Simulation summary

formula & symmetry & case & theory & E_exf (HSE06, no dispersion) [meV Å⁻²] \\
\hline
ScAlTe3 & Ama2 & scheme: MBD-FI, parts: layers & HSE06 without dispersion (on r2SCAN+rVV10's structures) & -1.1 \\